Relaxed structures from a DFT study of Os on Mg's site in MgO (Fm-3m)

They can include metastable forms, forms that only their symmetry keeps from distorting, and reference structures, such as a clean host or a free molecule. Many lattices were held, and may come from another functional. Learned potentials proposed many of the starting structures, and made any amorphous part.

A supercell with the defect (79 Mg, 80 O and 1 Os atoms, charge +2, net moment 2 μB), relaxed in HSE06:
160
Lattice="4.2038 8.4076 -8.4076 8.4076 8.4076 4.2038 8.4076 -8.4076 4.2038" pbc="T T T"
O 6.29 6.317 -6.321
Mg 6.342 8.408 -6.269
Mg 4.204 6.266 -6.246
O 8.408 2.091 -4.205
Mg 10.45 2.141 -4.204
O 2.102 4.204 -4.204
Mg 4.202 4.196 -4.194
O 6.3 4.206 -4.207
Mg 8.398 4.212 -4.205
O 10.527 4.192 -4.205
O 4.203 6.316 -4.204
Mg 6.31 6.303 -4.195
O 8.406 6.305 -4.21
Mg 10.507 6.315 -4.205
O 6.294 8.408 -4.21
Mg 8.414 8.408 -4.201
O 10.507 8.408 -4.208
O 8.406 10.51 -4.21
Mg 10.507 10.5 -4.205
O 10.526 12.623 -4.205
O 12.611 0 -2.151
Mg 6.306 0 -2.102
O 8.414 0 -2.114
Mg 10.473 0 -2.065
O 2.086 2.09 -2.086
Mg 4.213 2.105 -2.106
O 6.306 2.101 -2.102
Mg 8.399 2.105 -2.098
O 10.525 2.09 -2.117
O 14.698 2.091 -2.117
O 4.2 4.201 -2.096
Mg 6.306 4.204 -2.102
O 8.411 4.201 -2.107
Mg 10.505 4.211 -2.1
O 12.61 4.192 -2.119
Mg 14.715 4.211 -2.098
O 6.306 6.306 -2.102
Mg 8.408 6.303 -2.111
O 10.509 6.304 -2.105
Mg 12.61 6.315 -2.099
O 14.71 6.304 -2.101
Mg 6.306 8.408 -2.102
O 8.406 8.408 -2.112
Mg 10.513 8.408 -2.111
O 12.607 8.408 -2.1
Mg 14.704 8.408 -2.105
O 16.819 8.407 -2.09
Mg 8.408 10.513 -2.111
O 10.509 10.511 -2.105
Mg 12.61 10.5 -2.099
O 14.71 10.511 -2.101
Mg 10.505 12.604 -2.1
O 12.61 12.623 -2.119
Mg 14.715 12.604 -2.098
Mg 12.611 2.141 -2.042
Mg 8.409 8.408 -0.055
Mg 6.314 -2.105 0
O 8.414 -2.103 -0.002
Mg 10.504 -2.104 0.01
Os 0 0 0
O 2.052 0 0
Mg 4.259 0 0.001
O 6.316 0 -0.002
Mg 8.405 0 0.007
O 10.522 0 -0.004
Mg 2.161 2.142 0
O 4.203 2.091 0.001
Mg 6.314 2.105 0
O 8.414 2.103 -0.002
Mg 10.504 2.104 0.01
O 12.61 2.091 0
Mg 14.717 2.105 0.009
Mg 4.214 4.211 0.001
O 6.311 4.206 0.003
Mg 8.408 4.196 -0.01
O 10.509 4.204 0
Mg 12.61 4.211 0.01
O 14.708 4.201 -0.003
Mg 16.805 4.196 -0.001
Mg 6.302 6.303 -0.009
O 8.409 6.316 0
Mg 10.515 6.303 -0.01
O 12.605 6.305 0.002
Mg 14.705 6.303 0
O 16.816 6.316 -0.001
Mg 18.858 6.266 -0.001
O 10.497 8.408 0.004
Mg 12.614 8.408 -0.007
O 14.703 8.408 0.001
Mg 16.76 8.408 -0.002
O 18.967 8.408 0
Mg 10.515 10.512 -0.01
O 12.605 10.51 0.002
Mg 14.705 10.513 0
Mg 12.61 0 0.055
Mg 8.408 6.266 2.043
O 4.204 -4.204 2.102
Mg 6.304 -4.197 2.098
O 8.409 -4.215 2.119
Mg 10.513 -4.197 2.1
Mg 4.214 -2.105 2.107
O 6.309 -2.103 2.101
Mg 8.409 -2.093 2.099
O 10.51 -2.103 2.105
Mg 12.611 -2.105 2.111
O 4.2 0 2.09
Mg 6.314 0 2.105
O 8.412 0 2.099
Mg 10.506 0 2.111
O 12.613 0 2.112
Mg 4.214 2.104 2.107
O 6.309 2.104 2.101
Mg 8.409 2.092 2.099
O 10.51 2.103 2.105
Mg 12.611 2.105 2.111
O 14.713 2.101 2.102
O 4.204 4.204 2.102
Mg 6.303 4.197 2.097
O 8.409 4.216 2.119
Mg 10.514 4.197 2.1
O 12.608 4.206 2.107
Mg 14.713 4.204 2.102
O 16.819 4.206 2.096
O 6.321 6.317 2.117
O 10.494 6.317 2.117
Mg 12.62 6.303 2.098
O 14.713 6.306 2.102
Mg 16.806 6.303 2.106
O 18.933 6.317 2.086
Mg 10.546 8.408 2.065
O 12.605 8.408 2.114
O 8.408 8.408 2.151
O 8.407 -6.43 4.204
O 10.492 -4.215 4.205
Mg 8.408 -4.134 4.204
O 8.407 -2.093 4.204
Mg 10.512 -2.093 4.205
O 12.613 -2.103 4.21
Mg 8.408 0 4.204
O 10.512 0 4.208
Mg 12.605 0 4.201
O 14.725 0 4.21
O 8.408 2.093 4.204
Mg 10.512 2.093 4.205
O 12.613 2.103 4.21
Mg 14.709 2.105 4.195
O 16.816 2.091 4.204
Mg 8.407 4.134 4.204
O 10.492 4.215 4.205
Mg 12.622 4.196 4.205
O 14.719 4.202 4.207
Mg 16.816 4.211 4.194
Mg 10.569 6.266 4.204
O 12.611 6.316 4.205
O 8.408 6.43 4.204
Mg 16.815 2.141 6.246
Mg 12.601 -2.104 6.301
Mg 14.677 0 6.269
Mg 12.601 2.104 6.301
O 14.729 2.09 6.321
